Simulation summary

Calculations on the (1 0 0) surface of Pt3Fe [I4/mmm] (5.8 Å film) with DFT (LDA) (remark: doubtful: it includes the strain energy of another functional's geometry) yield a surface formation energy of 2.74 J m-2. With PET-OMAD-S+D3(BJ) (machine-learned potential), we obtain for the (1 0 0) surface of Ga3In2As2Sb3 [Imm2] (8.6 Å film) a surface formation energy of 0.74 J m-2. With PET-OMAD-S (machine-learned potential), we obtain for the (1 0 0) surface of inverse perovskite Sr3GeO [Pnma] (3.5 Å film) a surface formation energy of 0.63 J m-2. With DFT-r2SCAN, we obtain for the (1 1 0) surface of AlCu4Y5 [P4/mmm] (7.3 Å film) a surface formation energy of 1.21 J m-2. With DFT-HSE06, we obtain for the (0 1 0) surface of double perovskite YSr2SbO6 (11.7 Å film) a surface formation energy of 1.28 J m-2. With AM05, we obtain for the (1 0 0) surface of Al6Ni3PtCo2 [P2/m] (12.2 Å film) (remark: doubtful: it includes the strain energy of another functional's geometry) a surface formation energy of 2.13 J m-2. With r²SCAN+SOC, we obtain for the (1 0 1) surface of Ga4CuPt [P4/mmm] (10.1 Å film) (remark: doubtful: it includes the strain energy of another functional's geometry) a surface formation energy of 1.04 J m-2. Calculations on the (0 0 1) surface of RuLiO3 [P21/m] (14.2 Å film) with DFT (LDA) (remark: doubtful: it includes the strain energy of another functional's geometry) yield a surface formation energy of 1.12 J m-2.